Q: What does r²SCAN ΔSCF on r²SCAN+rVV10 geometries give for a surface Si atom (bonded to 2 Si, and to Cl and P of the adsorbate; 0.1 Å below the adsorbate-free surface's top heavy atom) beside reacted PCl3 (split into P (on Si) and 3 × Cl (on Si)) on bare Si(100) p(2×2) surface with tilted dimers (surface coverage 0.85 nm⁻²) (remark: its lab check passed, but had no case like this; other products may be lower)?
A: The Si 2p3/2 binding energy (referenced to the vacuum level of the adsorbate-free surface, calibrated to one measured line) is 105.34 eV, the Si 2p3/2 relative binding energy (substrate line set to zero) is 1.09 eV, the initial-state contribution to the Si 2p3/2 core-level shift relative to the substrate peak is 0.87 eV and the final-state relaxation term in BE(Si 2p3/2) − BE(substrate Si 2p3/2) is 0.22 eV.

Q: What does r²SCAN ΔSCF on r²SCAN+rVV10 geometries give for a Si atom (bonded to 4 Br) of intact adsorbed SiBr4 on bare (010) surface of NiSi (space group Pnma, b < a and b < c) (surface coverage 0.89 nm⁻²) (remark: its lab check passed, but had no case like this; the thin slab distorts; the surface is metastable, as it has a lower form; at best metastable, as a reacted form is lower)?
A: The silicon 2p3/2 electron binding energy below the Fermi level after calibration against a single experimental peak is 102.75 eV, the Si 2p3/2 relative binding energy (substrate line set to zero) is 3.18 eV, the initial-state contribution to the Si 2p3/2 core-level shift relative to the substrate peak is 3.08 eV and the final-state relaxation term in BE(Si 2p3/2) − BE(substrate Si 2p3/2) is 0.10 eV.

Q: What does r²SCAN ΔSCF on r²SCAN+rVV10 geometries give for a Si atom (in Cl5Si2; bonded to 2 Cl and Si, and to O of the surface) of the adsorbed product of the step O-H* + Si2Cl6 → O-Si(SiCl3)Cl2* + HCl (SiCl3 = trichlorosilyl) on amorphous SiO<sub>2</sub> with a surface OH density of 4.1 nm⁻² (surface coverage 0.69 nm⁻²) (remark: its lab check passed, but had no case like this; one small patch, and a learned potential made the glass; the surface is metastable, as it has a lower form; the product may have lower forms)?
A: The Si 2p3/2 binding energy (referenced to the vacuum level of the adsorbate-free surface, calibrated to one measured line) is 108.57 eV, the Si 2p3/2 relative binding energy (substrate line set to zero) is -0.29 eV, the initial-state contribution to the Si 2p3/2 core-level shift relative to the substrate peak is 0.28 eV and the final-state relaxation term in BE(Si 2p3/2) − BE(substrate Si 2p3/2) is -0.57 eV.

Task: estimate the r²SCAN ΔSCF on r²SCAN+rVV10 geometries result for a surface Si atom (bonded to 3 Co and 3 Si, and to C of the adsorbate; level with the adsorbate-free surface's top heavy atom) beside reacted AlMe2(OiPr) (split into C4H10AlO (on Co and Si) and CH3 (on Si)) on CoSi<sub>2</sub>(111) (bare, Si-Co-Si termination) (surface coverage 0.91 nm⁻²) (remark: its lab check passed, but had no case like this; other products may be lower).
Answer: silicon 2p3/2 electron binding energy below the Fermi level after calibration against a single experimental peak 99.00 eV, Si 2p3/2 relative binding energy (substrate line set to zero) -0.39 eV, initial-state contribution to the Si 2p3/2 core-level shift relative to the substrate peak -0.40 eV and final-state relaxation term in BE(Si 2p3/2) − BE(substrate Si 2p3/2) 0.01 eV